DFT results

r2SCAN+rVV10 shifted to the HSE06 gap run on Cs₂TiSe₃ (No. 12) finished: refractive index at long wavelengths = 2.11, electronic permittivity = 4.45, refractive index at 589 nm = 2.31, birefringence at long wavelengths = 0.210, birefringence at 589 nm = 0.271, onset of direct absorption at 1 per μm = 2.49 eV
r2SCAN+U shifted to the HSE06 gap run on K₂Cr₃Cl₂F₆ (No. 14) finished: onset of direct absorption at 1 per μm = 4.41 eV, calculated onset above band gap = 0.39 eV, onset of direct absorption at 10 per μm = 5.95 eV, direct absorption at 589 nm = 0.00 per μm, efficiency of an ideal solar cell 0.5 μm thick by direct absorption = 0.0 %